## alpha-aluminium oxide (space group R-3c), substitutional Ir on the Al site, charge -2, spin 1, about C3 symmetry, nucleus: Al with 6 O at 1.78 to 2.00 Å, 3.63 Å from the atom with the most spin, mean of 3 alike
HSE06 results
remark: this charge is never the stable one; the isotropic part lacks core polarization
smallest-magnitude principal component of A(²⁷Al): 1.11 MHz
intermediate-magnitude principal value of the ²⁷Al hyperfine tensor: 1.64 MHz
largest-magnitude principal value of the ²⁷Al hyperfine tensor: 2.62 MHz

## AlN (aluminium nitride), complex formed by substitutional Ti on the Al site and substitutional O on the N site, charge -1, spin 3/2, about C1 symmetry, nucleus: Al with 4 N at 1.85 to 1.90 Å, 5.23 Å from the atom with the most spin
HSE06 results
remark: the isotropic part lacks core polarization
smallest-magnitude principal component of A(²⁷Al): 15.3 MHz
intermediate-magnitude principal value of the ²⁷Al hyperfine tensor: 15.5 MHz
largest-magnitude principal value of the ²⁷Al hyperfine tensor: 17.7 MHz